{"compound": "the gas-phase reaction Ru(chd)(CO)3 → Ru(CO)3 + chd", "system": "chd: 1,3-cyclohexadiene", "method": "r2SCAN-D4//PBE0-D3(BJ)", "remark": "not checked against measurements", "enthalpy of reaction at 298 K [kJ/mol]": 269.3}
{"compound": "reaction 3 MoO2F2(g) + 4 CH3CH2OH(g) → Mo(s) + 2 MoOF3(g) + 8 CO(g) + 12 H2(g)", "method": "RPBE//rev-vdW-DF2", "remark": "this method missed its lab check, putting depositions too far uphill", "ΔE_elec of reaction [eV]": 15.68, "Δ_rG at 200 °C, p_i = 1 bar for every gas [eV]": 3.18, "Δ_rG at 300 °C, p_i = 1 bar for every gas [eV]": 1.16, "Δ_rG at 400 °C, p_i = 1 bar for every gas [eV]": -0.89}
{"compound": "W (110), bare", "system": "reaction MoCl5 → MoCl4* + Cl* at a full inhibitor layer of butylphosphonic acid (bound by BuPO3H2 → PC4H10O3* + ½ H2; 5.4 per nm²), supercell area of 1.48 nm²", "method": "r2SCAN+rVV10", "remark": "not checked against measurements; an unconfirmed saddle", "saddle-point energy relative to the isolated reactants [eV]": -1.02, "inhibitor-induced shift in transition-state energy (inhibited minus uninhibited surface, each at its best site) [eV]": 5.74}
{"compound": "CoSi2", "space_group": "Fm-3m", "system": "fluorite-type structure, under a constant hydrostatic tension of 2 GPa, in tension along [100], other stresses relaxed, stress and strain counted from the hydrostatic state", "method": "DFT-r2SCAN", "remark": "run without spin, though a magnetic state lies lower at the highest stress; past the first instability in r2SCAN", "enthalpy per atom at 15% tensile strain relative to zero strain [meV per atom]": 88.5, "enthalpy per atom at 17.5% tensile strain relative to zero strain [meV per atom]": 116.5, "enthalpy per atom at 20% tensile strain relative to zero strain [meV per atom]": 147.5, "enthalpy per atom at 22.5% tensile strain relative to zero strain [meV per atom]": 182.7, "enthalpy per atom at 25% tensile strain relative to zero strain [meV per atom]": 222.3, "enthalpy per atom at 27.5% tensile strain relative to zero strain [meV per atom]": 265.9}
{"compound": "amorphous Ru50Ta50 with one Ta atom replaced by Au", "system": "arithmetic mean over sites", "method": "RPBE on r2SCAN geometries", "remark": "not checked against measurements; a learned potential made the glass; only 2 sites gave a value; sites were chosen for an easy hop of the host's atom", "E_b(solute–V_Ta), neighbouring pair, positive for attraction [eV]": 0.12, "E_m into a neighbouring V_Ta [eV]": 0.72}
{"compound": "gas-phase ion-pair formation e⁻ + Mo(EtCp) → Mo⁺ + EtCp⁻ + e⁻", "method": "r2SCAN-D4//ωB97X-D3(BJ)", "remark": "not checked against measurements", "thermodynamic threshold energy at 0 K [eV]": 7.89}
{"compound": "OH-terminated amorphous Al2O3 (7.2 OH nm⁻²)", "system": "reaction Mo(CO)6 → Mo(CO)5* + CO at a full inhibitor layer of hexanethiol (bound by HexSH + OH* → C6H13S* + H2O; 4.5 per nm²), less one molecule per cell,, supercell area of 1.11 nm²", "method": "HSE06-D3(BJ)//r2SCAN+rVV10", "remark": "not checked against measurements; one patch of a glass that a learned potential made; the slab has a lower form", "ΔE_rxn (separated reactants → separated products) [eV]": 0.89}
{"compound": "In-Ga-Zn oxide (amorphous, 4:2:3 metal atomic ratio)", "system": "Zn atom (bonded to 4 O at 1.93 to 2.00 Å), quenched, defect-free, sample ID 2", "method": "LAK on r2SCAN geometries", "remark": "such values missed their lab check; a learned potential made the glass", "electric quadrupole interaction constant C_Q(⁶⁷Zn) [MHz]": 16.4}
{"compound": "OH-terminated amorphous SiO2 (4.1 OH nm⁻²)", "system": "(cyclopentadienyl)tris(dimethylamido)hafnium adsorbed on a full inhibitor layer of methanesulfonic acid (bound by MeSO3H + OH* → CH3SO3* + H2O; 3.4 per nm²), less one molecule per cell,, supercell area of 1.45 nm²", "method": "ωB97M-V//r2SCAN+rVV10", "remark": "not checked against measurements; one patch of a glass that a learned potential made; the slab has a lower form", "molecular adsorption energy, E(surface + molecule) − E(surface) − E(molecule) [eV]": -0.81}
{"compound": "LiRuGa2", "space_group": "Fm-3m, #225", "method": "RPBE", "remark": "not checked against measurements", "spin-summed Fermi surface area [Å⁻²]": 34.2, "Fermi velocity averaged over the Fermi surface [×10⁵ m/s]": 7.40, "g(E_F), electronic density of states per atom at the Fermi level [states/(eV atom)]": 0.437}
{"compound": "tetragonal (P42/nmc) HfO2 co-doped with 6.25 at.% La and 6.25 at.% Nb (cation basis)", "system": "-2% biaxial strain relative to the polar phase's (001) plane, lowest-energy orientation for this phase, one Hf28La2Nb2O64 SQS cell", "method": "DFT (LDA)", "remark": "not checked against measurements; the tetragonal cell is distorted, and is tetragonal only on average", "shortest axis of the pseudocubic unit cell [angstrom]": 4.917, "intermediate pseudocubic lattice parameter [angstrom]": 5.099, "max(a_pc, b_pc, c_pc) [angstrom]": 5.208}
{"compound": "In-Ga-Zn oxide (amorphous, 2:1:1 metal atomic ratio)", "system": "Ga atom (with a share of the trapped electrons; neighbours O at 2.01, 2.04, 2.05 and 2.13 Å; nearest metal Zn at 2.69 Å; 1.56 Å from the defect) at an O vacancy (charge 0; the missing O was bonded to 2 Ga and 1 Zn; nearest metals Zn at 1.5 Å, Ga at 1.6 Å, Ga at 2.3 Å, Ga at 2.5 Å and Ga at 3.4 Å)", "method": "LAK on r2SCAN geometries", "remark": "such values missed their lab check; a learned potential made the glass", "nuclear quadrupole coupling constant C_Q of ⁷¹Ga [MHz]": -13.8, "quadrupolar asymmetry parameter η_Q": 0.46}